Simulation summary

When In4AlP5 (space group #160) (under uniaxial strain of +2% in the [0001] direction, other dimensions fixed) is calculated with DFT (PBEsol), the mean electron mass is 0.07 m_e.